GeBi2Te4 (R-3m, rhombohedral)
functional: rVV10
unit-cell parameter a: 4.431 Å
lattice constant c: 41.91 Å
density ρ: 6.996 g/cc
mean distance to the closest neighbouring atom: 3.091 Å
average spacing between neighboring layers: 13.97 Å
measured: a = 4.324, c = 41.38 Å (hexagonal), density 7.512 g/cm³ (trigonal, X-ray density)

(11-20) ordered Mg0.5Zn0.5O surface (P3m1, trigonal), t_film = 8.2 Å
functional: r2SCAN+rVV10
electron affinity: 3.28 eV

In2S3 (R-3c)
functional: LDA
C44: 20.97 GPa
Poisson's ratio (Hill): 0.361
longitudinal wave velocity of the polycrystalline aggregate: 4.905 km/s
speed of sound (shear waves, polycrystal): 2.286 km/s
θD^el: 275.5 K

FeB-type TiSi (Pnma), (010) surface, 7.3 Å film
functional: PW91
calculated Eg: 0.00 eV
measured: bulk TiSi (Pnma): band gap 0 eV (metallic, no gap)

Cd2SSe (P3m1), neutral Cd vacancy (next to 4 S), 32-atom cell, from the pure elements
functional: SevenNet-l3i5 (machine-learned potential)
E_f: 3.10 eV

sodium lutetium sulfide (R-3m, rhombohedral)
functional: LDA
calculated minimum vertical band gap: 2.931 eV

YScO3 (R3c)
functional: LDA
calculated Eg: 4.50 eV
measured: YScO3 (amorphous): band gap 6.0 eV (film)

zirconium pentatelluride (Cmcm, orthorhombic), sheet, 1-layer
functional: r2SCAN+D3(BJ)
E_form: -0.49 eV atom⁻¹